1. TiMn4Al (space group F-43m, cubic), biaxially strained by -4.5% in the (111) plane: PBEsol atomic volume 11 Å³ per atom
2. Li2MgCl4 (space group Cmmm, orthorhombic): r2SCAN atomic volume 19 Å³ per atom